Within HSE06+BSE, strontium orthostannate (space group Cmce, no. 64) (under biaxial strain of -1% in the (100) plane) is found to have a refractive index at λ = 589 nm from the Bethe–Salpeter equation of 2.013.

Within DFT-r2SCAN, Li2 Mg2 Sn1 Te4 (space group C2/m, no. 12) (remark: without LO-TO splitting) is found to have a top zone-centre optical mode of 305 cm-1.

Within rSCAN, ordered AlP0.75Sb0.25 (space group I-42m, no. 121) (lattice parameters set to Ga4P3Sb values) is found to have a computed smallest valence-to-conduction band gap at the same k-point of 1.492 eV.

B4 Cu1 Ni3 Pr2 (space group C222, no. 21) was studied in HISS, where its computed electronic band gap equals 0.00 eV.

Within HSE03, AgBi3S6 (space group P-1) is found to have an atomic volume of 24.8 Å³/atom.

Within HSEsol+SOC, Nb2 Ni1 Pt1 (space group P4/mmm, no. 123) is found to have a near-Fermi-level density of states (DOS, window half-width ≈ 0.2 eV) of 0.494 states/eV per atom.

Cs1 In2 K1 O2 (space group Cm, no. 8) was studied in r2SCAN+D3(BJ), where its mean electronic dielectric constant ε_∞ equals 5.104 and its long-wavelength index of refraction (isotropic average) equals 2.259.

Within DFT-HSE06, Se8 Te3 W1 (space group R-3m, no. 166) (external pressure of 1 GPa) is found to have a computed electronic band gap of 0.00 eV.